Calculated properties

Compound, Theory, Calculated Kane energy of the transition across the least direct gap [eV]
hexagonal GaInO3, DFT (r2SCAN), 3.12